A Zn atom (bonded to 4 O; 3.54 Å from the defect) at interstitial H (charge +1; as a hydroxyl; nearest metals Zn at 2.5 Å, In at 2.6 Å, In at 2.7 Å, In at 2.9 Å and In at 3.1 Å) in a-In-Zn-O (cation ratio In:Zn = 5:1) was studied in DFT-r2SCAN (remark: not checked against measurements; a learned potential made the glass; without the cell's charged background, about 0.2 eV higher per unit of positive charge; with the core hole its sign may differ), where its initial-state zinc 1s core-electron binding energy minus its mean value in the film without defects equals -0.39 eV and its defect-induced initial-state shift in the Zn 1s binding energy of the same atom equals 0.04 eV. A Zn atom (bonded to 4 O; 4.00 Å from the defect) at an O vacancy holding one H (charge +1; as H on metal; the missing O was bonded to 2 In, 1 Ga and 1 Zn; nearest metals Ga at 1.8 Å, Zn at 2.1 Å, In at 2.2 Å, In at 2.5 Å and In at 3.4 Å) in non-crystalline In–Ga–Zn oxide with [In]:[Ga]:[Zn] = 3:2:1 was studied in DFT-r2SCAN (remark: not checked against measurements; a learned potential made the glass; without the cell's charged background, about 0.2 eV higher per unit of positive charge; with the core hole its sign may differ), where its initial-state zinc 1s core-electron binding energy minus its mean value in the film without defects equals 0.13 eV and its defect-induced initial-state shift in the Zn 1s binding energy of the same atom equals -0.02 eV. Within DFT-r2SCAN, a Zn atom (bonded to 4 O; 2.53 Å from the defect) at an O vacancy with one H 2.6 Å away (charge -1; as H on metal; the missing O was bonded to 1 Ga and 3 Zn; the metals nearest to the vacant site are Ga at 1.5 Å, Zn at 1.7 Å, Zn at 1.8 Å, Zn at 3.0 Å and Ga at 3.3 Å) in non-crystalline In–Ga–Zn oxide with [In]:[Ga]:[Zn] = 1:3:2 (remark: not checked against measurements; a learned potential made the glass; metals trap two of the electrons, and in HSE06 such forms are almost never as stable as charge +1; without the cell's charged background, about 0.2 eV higher per unit of positive charge; with the core hole its sign may differ) is found to have an initial-state zinc 1s core-electron binding energy minus its mean value in the film without defects of -0.15 eV and a defect-induced initial-state shift in the Zn 1s binding energy of the same atom of -0.07 eV. Within DFT-r2SCAN, a Zn atom (bonded to 4 O; 3.35 Å from the defect) at an O vacancy holding one H (charge -1; as H on metal; the missing O was bonded to 1 In, 1 Ga and 2 Zn; nearest metals Zn at 1.3 Å, Ga at 1.9 Å, Zn at 1.9 Å, In at 2.6 Å and Ga at 3.2 Å) in amorphous InGaZnO₄ quenched at 3 K/ps (remark: not checked against measurements; a learned potential made the glass; it may ionize in a larger cell; metals trap two of the electrons, and in HSE06 such forms are almost never as stable as charge +1; without the cell's charged background, about 0.2 eV higher per unit of positive charge; with the core hole its sign may differ) is found to have an initial-state zinc 1s core-electron binding energy minus its mean value in the film without defects of 0.11 eV and a defect-induced initial-state shift in the Zn 1s binding energy of the same atom of 0.06 eV. A Zn atom (neighbours O at 1.90, 1.94, 2.03 and 2.18 Å; nearest metal In at 2.77 Å; 2.93 Å from the defect) at interstitial H (charge +1; as a hydroxyl; nearest metals Zn at 2.5 Å, Zn at 2.5 Å, Zn at 2.5 Å, In at 2.7 Å and In at 2.8 Å) in a-In-Zn-O (cation ratio In:Zn = 1:1) was studied in DFT-r2SCAN (remark: not checked against measurements; a learned potential made the glass; includes a lasting rearrangement of the glass; without the cell's charged background, about 0.2 eV higher per unit of positive charge; with the core hole its sign may differ), where its initial-state zinc 1s core-electron binding energy minus its mean value in the film without defects equals 0.95 eV and its defect-induced initial-state shift in the Zn 1s binding energy of the same atom equals 0.72 eV. A Zn atom (bonded to 4 O; 2.59 Å from the defect) at interstitial H (charge +1; as a hydroxyl; nearest metals Zn at 2.6 Å, In at 2.7 Å, In at 3.0 Å, In at 3.0 Å and In at 3.0 Å) in amorphous In-Ga-Zn oxide (In:Ga:Zn = 2:1:1) was studied in DFT-r2SCAN (remark: not checked against measurements; a learned potential made the glass; includes a lasting rearrangement of the glass; without the cell's charged background, about 0.2 eV higher per unit of positive charge; with the core hole its sign may differ), where its initial-state zinc 1s core-electron binding energy minus its mean value in the film without defects equals 0.09 eV and its defect-induced initial-state shift in the Zn 1s binding energy of the same atom equals 0.08 eV. A Zn atom (bonded to 3 O; 3.03 Å from the defect) at an O vacancy holding two H (charge +2; as one H on metal and a hydroxyl; the missing O was bonded to 2 Ga and 1 Zn; nearest metals Ga at 1.8 Å, Ga at 1.9 Å, Zn at 2.6 Å, Zn at 3.2 Å and Ga at 3.4 Å) in non-crystalline In–Ga–Zn oxide with [In]:[Ga]:[Zn] = 1:3:6 was studied in DFT-r2SCAN (remark: not checked against measurements; a learned potential made the glass; without the cell's charged background, about 0.2 eV higher per unit of positive charge; with the core hole its sign may differ), where its initial-state zinc 1s core-electron binding energy minus its mean value in the film without defects equals 0.57 eV and its defect-induced initial-state shift in the Zn 1s binding energy of the same atom equals 0.07 eV. A Zn atom (neighbours O at 1.94, 1.96 and 2.03 Å; H at 1.66 Å; nearest metal Zn at 2.95 Å; 1.66 Å from the defect) at an O vacancy holding one H (charge +1; as H on metal; the missing O was bonded to 4 Zn; nearest metals Zn at 1.8 Å, Zn at 1.8 Å, Zn at 2.0 Å, Zn at 2.4 Å and Zn at 3.1 Å) in a-In-Zn-O (cation ratio In:Zn = 1:2) was studied in DFT-r2SCAN (remark: not checked against measurements; a learned potential made the glass; without the cell's charged background, about 0.2 eV higher per unit of positive charge; with the core hole its sign may differ), where its initial-state zinc 1s core-electron binding energy minus its mean value in the film without defects equals 0.69 eV and its defect-induced initial-state shift in the Zn 1s binding energy of the same atom equals 0.77 eV. Within DFT-r2SCAN, a Zn atom (bonded to 4 O; 2.42 Å from the defect) at interstitial H (charge -1; as a hydroxyl; nearest metals Ga at 2.3 Å, Zn at 2.4 Å, In at 2.7 Å, Zn at 2.8 Å and In at 2.9 Å) in amorphous In-Ga-Zn oxide (In:Ga:Zn = 5:1:3) (remark: not checked against measurements; a learned potential made the glass; it may ionize in a larger cell; metals trap two of the electrons, and in HSE06 such forms are almost never as stable as charge +1; includes a lasting rearrangement of the glass; without the cell's charged background, about 0.2 eV higher per unit of positive charge; with the core hole its sign may differ) is found to have an initial-state zinc 1s core-electron binding energy minus its mean value in the film without defects of 0.15 eV and a defect-induced initial-state shift in the Zn 1s binding energy of the same atom of 0.22 eV. Within DFT-r2SCAN, a Zn atom (bonded to 4 O; 3.67 Å from the defect) at an O vacancy holding one H (charge +1; as H on metal; the missing O was bonded to 2 In and 1 Ga; nearest metals Ga at 1.8 Å, In at 2.5 Å, In at 2.5 Å, Zn at 3.2 Å and In at 3.6 Å) in non-crystalline In–Ga–Zn oxide with [In]:[Ga]:[Zn] = 5:1:6 (remark: not checked against measurements; a learned potential made the glass; without the cell's charged background, about 0.2 eV higher per unit of positive charge; with the core hole its sign may differ) is found to have an initial-state zinc 1s core-electron binding energy minus its mean value in the film without defects of -0.14 eV and a defect-induced initial-state shift in the Zn 1s binding energy of the same atom of 0.04 eV. A Zn atom (bonded to 4 O; 2.41 Å from the defect) at interstitial H (charge -1; as a hydroxyl; nearest metals Zn at 2.4 Å, Zn at 2.4 Å, Zn at 2.5 Å, Zn at 2.6 Å and Zn at 2.6 Å) in a-In-Zn-O (cation ratio In:Zn = 1:5) was studied in DFT-r2SCAN (remark: not checked against measurements; a learned potential made the glass; it may ionize in a larger cell; metals trap two of the electrons, and in HSE06 such forms are almost never as stable as charge +1; includes a lasting rearrangement of the glass; without the cell's charged background, about 0.2 eV higher per unit of positive charge; with the core hole its sign may differ), where its initial-state zinc 1s core-electron binding energy minus its mean value in the film without defects equals 0.07 eV and its defect-induced initial-state shift in the Zn 1s binding energy of the same atom equals 0.18 eV. A Zn atom (bonded to 4 O; 3.91 Å from the defect) at interstitial H (charge -1; as a hydroxyl; nearest metals Zn at 2.4 Å, Ga at 2.6 Å, Zn at 2.6 Å, Ga at 2.6 Å and Zn at 3.0 Å) in a-Ga-Zn-O (cation ratio Ga:Zn = 1:2) was studied in DFT-r2SCAN (remark: not checked against measurements; a learned potential made the glass; metals trap two of the electrons, and in HSE06 such forms are almost never as stable as charge +1; without the cell's charged background, about 0.2 eV higher per unit of positive charge; with the core hole its sign may differ), where its initial-state zinc 1s core-electron binding energy minus its mean value in the film without defects equals -0.33 eV and its defect-induced initial-state shift in the Zn 1s binding energy of the same atom equals -0.30 eV. Within DFT-r2SCAN, a Zn atom (bonded to 4 O; to 5 O without the defect; 2.50 Å from the defect) at an O vacancy (charge +2; the missing O was bonded to 2 In and 2 Zn; nearest metals Zn at 2.2 Å, In at 2.3 Å, In at 2.5 Å, Zn at 2.5 Å and In at 3.4 Å) in non-crystalline In–Ga–Zn oxide with [In]:[Ga]:[Zn] = 10:1:1 (remark: not checked against measurements; a learned potential made the glass; without the cell's charged background, about 0.2 eV higher per unit of positive charge; with the core hole its sign may differ) is found to have an initial-state zinc 1s core-electron binding energy minus its mean value in the film without defects of 0.35 eV and a defect-induced initial-state shift in the Zn 1s binding energy of the same atom of 0.36 eV. Within DFT-r2SCAN, a Zn atom (bonded to 4 O; 3.93 Å from the defect) at an O vacancy with one H 2.5 Å away (charge -1; as H on metal; the missing O was bonded to 4 In; the metals nearest to the vacant site are In at 1.6 Å, In at 1.9 Å, In at 2.4 Å, In at 2.6 Å and Zn at 3.6 Å) in a-In-Zn-O (cation ratio In:Zn = 2:1) (remark: not checked against measurements; a learned potential made the glass; it may ionize in a larger cell; metals trap two of the electrons, and in HSE06 such forms are almost never as stable as charge +1; without the cell's charged background, about 0.2 eV higher per unit of positive charge; with the core hole its sign may differ) is found to have an initial-state zinc 1s core-electron binding energy minus its mean value in the film without defects of -0.41 eV and a defect-induced initial-state shift in the Zn 1s binding energy of the same atom of 0.06 eV. A Zn atom (bonded to 5 O; 2.60 Å from the defect) at an O vacancy holding two H (charge +2; as one H on metal and a hydroxyl; the missing O was bonded to 1 In and 2 Ga; nearest metals Ga at 1.9 Å, In at 2.1 Å, Ga at 2.5 Å, In at 3.1 Å and Ga at 3.5 Å) in non-crystalline In–Ga–Zn oxide with [In]:[Ga]:[Zn] = 2:3:1 was studied in DFT-r2SCAN (remark: not checked against measurements; a learned potential made the glass; without the cell's charged background, about 0.2 eV higher per unit of positive charge; with the core hole its sign may differ), where its initial-state zinc 1s core-electron binding energy minus its mean value in the film without defects equals -0.12 eV and its defect-induced initial-state shift in the Zn 1s binding energy of the same atom equals 0.10 eV. Within DFT-r2SCAN, a Zn atom (bonded to 4 O; 2.71 Å from the defect) at an O vacancy (charge +2; the missing O was bonded to 5 Zn; nearest metals Zn at 2.3 Å, Zn at 2.3 Å, Zn at 2.4 Å, Zn at 2.6 Å and Zn at 2.7 Å) in a-Ga-Zn-O (cation ratio Ga:Zn = 1:5) (remark: not checked against measurements; a learned potential made the glass; includes a lasting rearrangement of the glass; without the cell's charged background, about 0.2 eV higher per unit of positive charge; with the core hole its sign may differ) is found to have an initial-state zinc 1s core-electron binding energy minus its mean value in the film without defects of 0.69 eV and a defect-induced initial-state shift in the Zn 1s binding energy of the same atom of 0.28 eV. A Zn atom (neighbours O at 1.90, 1.96, 2.03 and 2.08 Å; nearest metal Zn at 2.68 Å; 3.79 Å from the defect) at interstitial H (charge +1; as a hydroxyl; nearest metals Zn at 2.4 Å, Zn at 2.5 Å, Zn at 2.5 Å, In at 2.6 Å and In at 3.0 Å) in non-crystalline In–Ga–Zn oxide with [In]:[Ga]:[Zn] = 2:1:2 was studied in DFT-r2SCAN (remark: not checked against measurements; a learned potential made the glass; includes a lasting rearrangement of the glass; without the cell's charged background, about 0.2 eV higher per unit of positive charge; with the core hole its sign may differ), where its initial-state zinc 1s core-electron binding energy minus its mean value in the film without defects equals 0.08 eV and its defect-induced initial-state shift in the Zn 1s binding energy of the same atom equals 0.40 eV. A Zn atom (bonded to 4 O; 3.25 Å from the defect) at interstitial H (charge +1; as a hydroxyl; nearest metals In at 2.5 Å, Zn at 2.6 Å, In at 2.6 Å, Zn at 2.7 Å and Zn at 2.8 Å) in amorphous In-Ga-Zn oxide (In:Ga:Zn = 2:1:3) was studied in DFT-r2SCAN (remark: not checked against measurements; a learned potential made the glass; without the cell's charged background, about 0.2 eV higher per unit of positive charge; with the core hole its sign may differ), where its initial-state zinc 1s core-electron binding energy minus its mean value in the film without defects equals 0.18 eV and its defect-induced initial-state shift in the Zn 1s binding energy of the same atom equals 0.02 eV. A Zn atom (bonded to 4 O; 3.86 Å from the defect) at an O vacancy (charge +2; the missing O was bonded to 2 Ga and 1 Zn; nearest metals Zn at 2.0 Å, Ga at 2.3 Å, Ga at 2.6 Å, In at 3.0 Å and Ga at 3.7 Å) in non-crystalline In–Ga–Zn oxide with [In]:[Ga]:[Zn] = 1:4:1 was studied in DFT-r2SCAN (remark: not checked against measurements; a learned potential made the glass; includes a lasting rearrangement of the glass; without the cell's charged background, about 0.2 eV higher per unit of positive charge; with the core hole its sign may differ), where its initial-state zinc 1s core-electron binding energy minus its mean value in the film without defects equals -0.43 eV and its defect-induced initial-state shift in the Zn 1s binding energy of the same atom equals -0.12 eV. Within DFT-r2SCAN, a Zn atom (bonded to 5 O; 3.30 Å from the defect) at an O vacancy (charge 0; the missing O was bonded to 2 Ga and 1 Zn; nearest metals Zn at 1.5 Å, Ga at 1.8 Å, Ga at 2.1 Å, Zn at 3.1 Å and Zn at 3.3 Å) in amorphous In-Ga-Zn oxide (In:Ga:Zn = 1:1:2) (remark: not checked against measurements; a learned potential made the glass; includes a lasting rearrangement of the glass; with the core hole its sign may differ) is found to have an initial-state zinc 1s core-electron binding energy minus its mean value in the film without defects of -0.33 eV and a defect-induced initial-state shift in the Zn 1s binding energy of the same atom of 0.01 eV. A Zn atom (bonded to 4 O; to 5 O without the defect; 2.43 Å from the defect) at an O vacancy with one H 3.9 Å away (charge +1; as H on metal; the missing O was bonded to 1 In and 3 Zn; the metals nearest to the vacant site are Zn at 2.0 Å, Zn at 2.1 Å, Zn at 2.4 Å, In at 2.5 Å and In at 3.0 Å) in amorphous In-Ga-Zn oxide (In:Ga:Zn = 3:1:1) was studied in DFT-r2SCAN (remark: not checked against measurements; a learned potential made the glass; without the cell's charged background, about 0.2 eV higher per unit of positive charge; with the core hole its sign may differ), where its initial-state zinc 1s core-electron binding energy minus its mean value in the film without defects equals 0.11 eV and its defect-induced initial-state shift in the Zn 1s binding energy of the same atom equals 0.31 eV.